Crystal  Space group  System  Theory  Strain perpendicular to the (001) plane [%]
ordered PbSe0.5S0.5  No. 123  ε_biax = +0.75% in the (001) plane  r2SCAN  -0.181
Au4Ti  No. 87  ε_biax = -1% in the (001) plane  r2SCAN  1.578
Al2Ga2NAs3  No. 115  ε_biax = +0.75% in the (001) plane  r2SCAN  -0.707
NiCoFe14  No. 139  ε_biax = +2% in the (001) plane  PBEsol  -1.973
dimanganese boride (Mn2B)  No. 140  ε_biax = +1.5% in the (001) plane  r2SCAN  -1.155
Al3Mn  No. 136  ε_biax = +1.6% in the (001) plane  PBEsol  -2.087
Ruddlesden–Popper Nb2SrLi2O7  No. 139  ε_biax = +0.5% in the (001) plane  HSE06  -0.673
Cu3Pd4Ge  No. 139  ε_biax = +2.4% in the (001) plane  r2SCAN  -2.739
VPt3Zn2  P4/mmm  +0.8% biaxial strain in the (001) plane  r2SCAN  -0.972
Ru6CoNi3  P4mm  -2.4% biaxial strain in the (001) plane  PBEsol  2.752
PdV2Si2  No. 127  ε_biax = -1.5% in the (001) plane  r2SCAN  1.965
epsilon-tellurium(IV) iodide  -  ε_biax = +1.2% in the (001) plane  HSE06+D3  -0.936